DFT results

ωB97M-V/SMD//B3LYP-D4 predicts that the third transition state in the aqueous cleavage of the Si-O bond of Si(OH)3-OH by HF (3 further explicit waters, etchant at 1 mol/L, associative path; at this point: Si-O breaks) has a Si-O Wiberg bond order (bond to the leaving group) of 0.21, an intrinsic atomic orbital charge on the central Si of 1.95 e and an intrinsic atomic orbital charge on the leaving O of -0.76 e.
ωB97M-V/SMD//B3LYP-D4 predicts that the second transition state of H2SO4-aided water attack on the SiO2 model cluster Si(OSiH3)2(OH)-OSiH3 in aqueous solution (Si–O cleavage pathway) (3 further explicit waters, etchant at 1 mol/L, its parts already together, associative path; at this point: H transfer) has a Si-O Wiberg bond order (bond to the leaving group) of 0.46, an intrinsic atomic orbital charge on the central Si of 1.88 e and an intrinsic atomic orbital charge on the leaving O of -0.90 e.